Calculated properties

Q: What does r²SCAN ΔSCF on r²SCAN+rVV10 geometries give for a surface Al atom (bonded to 6 O; 1.6 Å below the adsorbate-free surface's top heavy atom) beside reacted H2S (split into SH (on Al) and H (on O)) on hydroxyl-covered α-Al2O3(1-102) bearing 4.1 bridging and 4.1 terminal OH per nm² (θ = 0.82 nm⁻²) (remark: its lab check passed, but had no case like this; its calibration, in a metal, may not carry over; other products may be lower)?
A: The Al 2p3/2 BE (vs. E_vac of the adsorbate-free surface, one-point calibration to experiment) is 79.23 eV.

Task: estimate the r²SCAN ΔSCF on r²SCAN+rVV10 geometries result for an Al atom (bonded to 3 Cl, and to O of the surface) of intact adsorbed AlCl3 on α-cristobalite SiO2(101) with 4.9 Si-H groups per nm² (θ = 0.61 nm⁻²) (remark: its lab check passed, but had no case like this; its calibration, in a metal, may not carry over).
Answer: Al 2p3/2 BE (vs. E_vac of the adsorbate-free surface, one-point calibration to experiment) 80.68 eV

Q: What does r²SCAN ΔSCF on r²SCAN+rVV10 geometries give for a surface Al atom (bonded to 8 Al, and to O of the adsorbate; 0.2 Å above the adsorbate-free surface's top heavy atom; one of 2 alike) beside intact adsorbed RuO4 on Al(111) (clean surface) (θ = 0.91 nm⁻²) (remark: its lab check passed, but had no case like this; at best metastable, as a reacted form is lower)?
A: The Al 2p3/2 core-level binding energy (CLBE, Fermi-level reference, aligned to one measured peak) is 72.68 eV, the Al 2p3/2 binding energy shift relative to the substrate peak is 0.03 eV, the Al 2p3/2 initial-state shift vs. the substrate line is -0.19 eV and the relaxation contribution to the Al 2p3/2 chemical shift with respect to the substrate peak is 0.22 eV.

Q: What does PBEsol ΔSCF on r²SCAN+rVV10 geometries give for a surface Al atom (bonded to 3 N and F; 1.8 Å below the adsorbate-free surface's top heavy atom) beside intact adsorbed HF on AlN(0001) slab with three F adatoms per four first-layer Al atoms (θ = 1.00 nm⁻²) (remark: its lab check passed, but had no case like this; the slab has an unscreened polarization field; partly dissociated, with a bond stretched by over 18%; the slab's own field lowers the top's lines by roughly 0.55 eV against the substrate's; its calibration, in a metal, may not carry over; a bond of the surface opens)?
A: The Al 2p3/2 BE (vs. E_vac of the adsorbate-free surface, one-point calibration to experiment) is 80.81 eV.

Task: estimate the RPBE ΔSCF on r²SCAN+rVV10 geometries result for an Al atom (in C2H5Al; bonded to 2 C, and to 2 Ta of the surface) of reacted AlMe3 (split into C2H5Al (on Ta), H (on Ta) and CH3 (on Ta)) on Ta(110) (clean surface) (θ = 0.81 nm⁻²) (remark: its lab check passed, but had no case like this; its calibration, in a metal, may not carry over; other products may be lower).
Answer: Al 2p3/2 core-level binding energy (CLBE, Fermi-level reference, aligned to one measured peak) 72.39 eV

Task: estimate the PBEsol ΔSCF on r²SCAN+rVV10 geometries result for an Al atom (in AlCl2; bonded to 2 Cl, and to 3 O of the surface) of the adsorbed product of the step O-H* + AlCl3 → O-AlCl2* + HCl on hydroxylated monoclinic ZrO2(001) surface (7.5 bridging OH/nm²) (θ = 0.93 nm⁻²) (remark: its lab check passed, but had no case like this; its calibration, in a metal, may not carry over; the product may have lower forms).
Answer: Al 2p3/2 BE (vs. E_vac of the adsorbate-free surface, one-point calibration to experiment) 78.92 eV

Q: What does HSE06 ΔSCF on r²SCAN+rVV10 geometries give for an Al atom (in C4H10Al; bonded to 2 C, and to 2 O of the surface) of the adsorbed product of the step O-H* + AlEt3 → O-AlEt2* + C2H6 on hydroxylated hexagonal La2O3(0001) with a surface OH concentration of 10.0 × 10¹⁴ cm⁻² (θ = 0.83 nm⁻²) (remark: its lab check passed, but had no case like this; one of several forms of this termination; the surface is metastable, as it has a lower form; its calibration, in a metal, may not carry over; the product may have lower forms; a little less sure, as it converged slowly)?
A: The Al 2p3/2 BE (vs. E_vac of the adsorbate-free surface, one-point calibration to experiment) is 76.20 eV.